First-principles data

gaseous CF2ClI⁺, doublet, cation of: chlorodifluoroiodomethane by ωB97X-D3(BJ) => C(center)–F(ligand) distance 1.301 Å, C-Cl internuclear distance 1.736 Å, C-I internuclear distance 2.219 Å, Cl–C–F angle 114 degrees, Cl–C–I angle 96 degrees, angle between two C–F bonds 112 degrees
Si dangling bond with mixed back-bonding (two O, one Si) near SiO2-covered Si(110), 1.4 Å into the amorphous SiO2 from interface 1, total charge 0, reaction: Si• + H2O → Si-OH + H by DFT-r2SCAN (remark: one path at one site in one model; the released atom ends up bonded, not free; an end point may not be fully relaxed; the path dips below its start; not checked against measurements) => initial-state energy, E_IS, with the lone neutral dangling bond and H2O in the gas phase as the energy zero -0.30 eV
amorphous indium-zinc oxide (1:1 In:Zn), O atom (bonded to 1 In and 3 Zn; 3.22 Å from the defect) at interstitial H (charge -1; as H on metal; nearest metals Zn at 1.7 Å, Zn at 1.8 Å, In at 2.8 Å, Zn at 2.9 Å and Zn at 3.1 Å) by HSE06 on r²SCAN geometries (remark: such values missed their lab check; a learned potential made the glass; usually not the lowest form at this charge) => ¹⁷O quadrupolar coupling constant C_Q -3.00 MHz
O atom transfer from adsorbed OSiO to the Si-terminated TaSi2(10-12) surface, leaving SiO* by harmonic transition-state theory on optB88-vdW//rev-vdW-DF2 (remark: the same calculation in rev-vdW-DF2 missed its lab check on barriers) => log10(k_f/s⁻¹) at 200 °C 7.1, log10(k_f/s⁻¹) at 300 °C 8.1, log10(k_f/s⁻¹) at 400 °C 8.8